Computed values

GFN1-xTB (tight binding) run on AsGa5P4 in R3m (remark: without LO-TO splitting) finished: highest-frequency Γ mode without LO–TO splitting = 340 cm⁻¹